Simulation summary

Crystal & System & Functional & Remark & 298 K reaction entropy at 1 bar [J/(mol K)] & ΣZPE(products) − ΣZPE(reactants) [kJ mol⁻¹] \\
\hline
vapor-phase conversion of Pt(CH$_{3}$)$_{2}$ into PtH(SiHCl$_{2}$)(CH$_{3}$)$_{2}$ via SiH$_{2}$Cl$_{2}$ oxidative addition & - & ωB97X-D3(BJ) & a species has a lower, rearranged form; the bond is only partly broken in the product & -165.9 & 6.2 \\
gas-phase abstraction Ru(C6H6)(chd) + NH2 → Ru(cyclo[CH2CHCHCHCHCH])(C6H6) + NH3 & chd: 1,3-cyclohexadiene & ωB97X-D3(BJ) & - & 4.3 & 3.6 \\
the gas-phase protolysis RhCp(CO)2 + HI → RhI(CO)2 + CpH & - & ωB97X-D3(BJ) & - & 32.2 & 9.2 \\
gas-phase protolysis MoO2Cl2 + (CH3)3CNH2 → MoO2((CH3)3CNH)Cl + HCl & - & ωB97X-D3(BJ) & - & -25.0 & -12.3 \\
exchange reaction TiBr$_{4}$(g) + AlH(CH$_{3}$)$_{2}$(g) → TiHBr$_{3}$(g) + Al(CH$_{3}$)$_{2}$Br(g) & - & ωB97X-D3(BJ) & - & 20.1 & 1.3 \\
exchange reaction Rh(CH$_{2}$CHCH$_{2}$)$_{3}$(g) + BH$_{3}$(g) → RhH(CH$_{2}$CHCH$_{2}$)$_{2}$(g) + BH$_{2}$CH$_{2}$CHCH$_{2}$(g) & - & ωB97X-D3(BJ) & - & 48.9 & 2.4 \\
the gas-phase ligand exchange TaBr5 + Si2H6 → TaHBr4 + SiH3SiH2Br & - & ωB97X-D3(BJ) & - & 29.7 & 2.5 \\
gas-phase ligand exchange Pt(acac)2 + Al(CH3)3 → Pt(acac)(CH3) + Al(acac)(CH3)2 & acac: acetylacetonate & ωB97X-D3(BJ) & - & 29.8 & 1.3 \\
protonolysis reaction AlH(CH$_{3}$)$_{2}$(g) + HI(g) → AlH(CH$_{3}$)I(g) + CH$_{4}$(g) & - & ωB97X-D3(BJ) & - & -8.7 & 14.0 \\
vapor-phase conversion of NiCl$_{2}$ into Ni(SiH$_{3}$)$_{2}$Cl$_{2}$ via Si$_{2}$H$_{6}$ oxidative addition & - & ωB97X-D3(BJ) & - & -147.5 & 8.0 \\
the gas-phase ligand exchange RhF6 + Al(CH3)3 → Rh(CH3)F5 + Al(CH3)2F & - & ωB97X-D3(BJ) & a species has a lower, rearranged form; a species is a high-lying quartet, not what would really form & 41.8 & 1.4 \\
gas-phase ligand exchange RhCp(CO)2 + AlH3 → RhH(CO)2 + AlH2Cp & - & ωB97X-D3(BJ) & - & 44.4 & 1.2 \\
exchange reaction Si(CH$_{3}$)$_{4}$(g) + BH$_{3}$(g) → SiH(CH$_{3}$)$_{3}$(g) + BH$_{2}$CH$_{3}$(g) & - & ωB97X-D3(BJ) & - & 35.9 & 3.0 \\
gas-phase reaction MoF6 + SiH(NH2)3 → MoHF5 + SiF(NH2)3 & second reactant: a molecular model of a hydride on nitride; surface modeled: silicon nitride & ωB97X-D3(BJ) & - & 22.0 & 2.6 \\
gas-phase silyl group transfer between AlCl₃ and Si₂H₆ producing Al(SiH₃)Cl₂ and SiH₃Cl & - & ωB97X-D3(BJ) & - & 22.8 & 0.8 \\
the gas-phase ligand exchange SiH2Cl2 + AlCl3 → SiHCl3 + AlHCl2 & - & ωB97X-D3(BJ) & - & 2.6 & -3.3 \\
MoCl$_{5}$ + SiCl$_{3}$ → MoCl$_{4}$ + SiCl$_{4}$ (abstraction, gas phase) & - & ωB97X-D3(BJ) & - & -24.5 & 1.2 \\
gas-phase reaction HfCpCl3 + cyclo[OSiH2OSiH2OSiH2OSiH2] → Hf(OSiH2OSiH2OSiH2OSiH2Cl)CpCl2 & second reactant: a molecular model of a siloxane ring of four Si; surface modeled: silica & ωB97X-D3(BJ) & - & -191.7 & 2.4 \\
the gas-phase reaction MoO2Br2 + Si(OH)2(OSiH3)2 → MoO(OSi(OH)(OSiH3)2)(OH)Br2 & second reactant: a molecular model of a geminal silanol; surface modeled: silica & ωB97X-D3(BJ) & - & -209.9 & 5.6 \\
gas-phase ligand exchange Ru(EtCp)2 + Al(CH3)3 → Ru(EtCp)(CH3) + Al(EtCp)(CH3)2 & - & ωB97X-D3(BJ) & - & 36.6 & -3.9 \\
ligand redistribution NbF₅(g) + AlCl₃(g) → NbClF₄(g) + AlCl₂F(g) & - & ωB97X-D3(BJ) & - & 16.6 & 0.2 \\
the gas-phase reaction HfCp2Cl2 + cyclo[OSiH2OSiH2] → Hf(OSiH2OSiH2Cl)Cp2Cl & second reactant: a molecular model of a siloxane ring of two Si; surface modeled: silica & ωB97X-D3(BJ) & - & -152.8 & 3.0 \\
the gas-phase oxidative addition Ni(CO)3 + CH3CH2I → Ni(C2H5)I(CO)3 & - & ωB97X-D3(BJ) & the path may end in a higher isomer of the product & -164.6 & 3.4 \\
exchange reaction Nb(CH$_{3}$O)$_{5}$(g) + Al(CH$_{3}$)$_{3}$(g) → Nb(CH$_{3}$O)$_{4}$(CH$_{3}$)(g) + Al(CH$_{3}$O)(CH$_{3}$)$_{2}$(g) & - & ωB97X-D3(BJ) & - & 17.2 & 2.7 \\
vapor-phase oxidative addition (OA) step RhCl(PF₃) + SiH₂Cl₂ → RhH(SiHCl₂)Cl(PF₃) & - & ωB97X-D3(BJ) & - & -178.8 & 4.6 \\
the gas-phase reaction RuO4 + SiCl(OSiH3)3 → RuO3(OSi(OSiH3)3)Cl & second reactant: a molecular model of a chloride; surface modeled: silica & ωB97X-D3(BJ) & a species has a lower, rearranged form & -165.5 & 2.7 \\
vapor-phase conversion of Ru(CO)$_{4}$ into RuHCl(CO)$_{4}$ via HCl oxidative addition & - & ωB97X-D3(BJ) & - & -146.9 & 10.5 \\
the gas-phase reaction MoO2Br2 + C6H5OH → MoO(OC6H5)(OH)Br2 & second reactant: a molecular model of a phenolic hydroxyl; surface modeled: an oxidised carbon mask, or a resist & ωB97X-D3(BJ) & - & -173.6 & 1.8 \\
the gas-phase protolysis WCl5 + CH3CH(CH3)OH → W(CH3CH(CH3)O)Cl4 + HCl & - & ωB97X-D3(BJ) & - & -20.0 & -10.2 \\
TiCl$_{4}$ + SiH$_{2}$ → Ti(SiH$_{2}$Cl)Cl$_{3}$ (insertion, gas phase) & - & ωB97X-D3(BJ) & - & -132.6 & 15.1 \\
the gas-phase reaction WF6 + Si(OOH)(OSiH3)3 → W(OOSi(OSiH3)3)F5 + HF & second reactant: a molecular model of a hydroperoxide; surface modeled: silica & ωB97X-D3(BJ) & - & -27.0 & -7.9 \\
gas-phase reaction MoOF4 + cyclo[OSiH2OSiH2OSiH2] → MoO(OSiH2OSiH2OSiH2F)F3 & second reactant: a molecular model of a siloxane ring of three Si; surface modeled: silica & ωB97X-D3(BJ) & the new group bends back onto the metal, which a surface may not allow & -152.9 & 3.6 \\